Simulation summary

compound & symmetry & case & functional & calculated minimum direct energy gap [eV] & measured \\
\hline
Al4PAs3 & #160 & in the Ga4PAs3 lattice & AM05 & 1.811 & - \\
BaHgGeSe4 & Ama2 & +5.4% shear strain between [001] and [010] & LDA & 1.219 & unstrained BaHgGeSe4 (orthorhombic, Ama2): band gap 2.49 eV \\